| crystal | space group | method | result |
|---|---|---|---|
| CaYbBr4 | C2/m | HSE | computed lowest direct bandgap 3.30 eV; computed Eg^SOC 2.67 eV; computed lowest direct bandgap including spin-orbit interaction 2.67 eV |
| rhombohedral LiTl2SbO6 | R3 | HSE | computed lowest direct bandgap 1.98 eV; computed Eg^SOC 1.96 eV; computed lowest direct bandgap including spin-orbit interaction 1.96 eV |
| LiLuMnO3 | Cmcm | HSE | computed lowest direct bandgap 2.98 eV |
| Tl2LaCeSe4 | P2/m | r²SCAN+rVV10 | computed lowest direct bandgap 0.91 eV |